Simulation summary

BaCaZnBiAs (Cmc2$_{1}$) | WC (remark: doubtful: it includes the strain energy of another functional's geometry) | mixing energy relative to BaCaZnBi$_{2}$ and BaCaZnAs$_{2}$ in the Cmc21 structure 20.39 meV atom⁻¹